Calculated properties

A neutral Br vacancy in rutile-type CaBr2 (Br-rich limit, 24-atom supercell) was studied in MACE-MPA-0 (machine-learned potential), where its formation energy equals 3.5 eV. LaTaO4(0 1 0) surface (space group Cmc2_1) (thickness t = 7.3 Å) was studied in PBEsol, where its electron affinity equals 3.3 eV. A film, in (100) orientation, of WO2 (thickness t ≈ 10 Å) was studied in PBE, where its calculated band gap equals 0.0 eV. Within PET-OMat-S (machine-learned potential), ZnHgSTe (space group P3m1) is found to have a volume of 28 Å³ per atom. Within rSCAN, the (11-20) surface of Al2AsP (space group P3m1) (7.8 Å film) (remark: doubtful: it includes the strain energy of another functional's geometry) is found to have a surface energy of 0.8 J/m². A Mg-for-Zn substitution (site 3 of 3) in Zn4GeSi3N8 (space group P-4) (1/8 substitution) was studied in HSE06@PBE, where its calculated widest gap near the Fermi level equals 4.491 eV and its calculated gap between filled and empty levels equals 4.491 eV. Within SCAN, a neutral N vacancy (next to 4 Hf and 2 Zr) in HfZrN2 (space group P4/mmm) ((001)-oriented, in-plane biaxial strain of -0.8%, supercell size 32 atoms) is found to have a density of states within about 0.4 eV of the Fermi level of 0.319 states/eV per atom. Within r²SCAN, a (100) film of CoNiCu (about 12 Å thick ({0001} on the underlying hexagonal axes)) is found to have a calculated band gap of 0.0 eV. Within PBE, Sn2Si3CGe4(0 1 0) surface (space group Cm) (thickness t = 3.9 Å) is found to have an ionization energy of 4.9 eV. Bi substituting for Nb in a sheet of NbSSe (25% Bi) was studied in PBEsol, where its height between the outermost atoms equals 3.331 Å, its mean distance from the doped site to its 6 nearest neighbours equals 2.777 Å and its change in area per atom equals 8.981 %. Ba2SeS3 (space group P1) was studied in PET-MAD-S 1.6 (machine-learned potential), where its transverse speed of sound in a polycrystal equals 1.799 km/s and its elastic Debye temperature equals 191.6 K. A (0001) film of LiNbO3 (about 9 Å thick, with K for the outermost Li) was studied in PBE, where its calculated band gap equals 2.8 eV.